{"compound": "La8InAl7O24", "space_group": "R-3", "system": "no spin", "method": "r2SCANh", "calculated bandgap energy [eV]": 5.56}
{"compound": "orthorhombic Sc2TeS2", "space_group": "Immm", "method": "HSE06 hybrid DFT", "calculated bandgap energy [eV]": 1.65}
{"compound": "CeMnSn", "space_group": "C2/m", "method": "r2SCAN meta-GGA", "calculated bandgap energy [eV]": 0.00}
{"compound": "Ge3TeSe2", "space_group": "P3m1", "method": "HSE06+D3", "calculated bandgap energy [eV]": 0.66}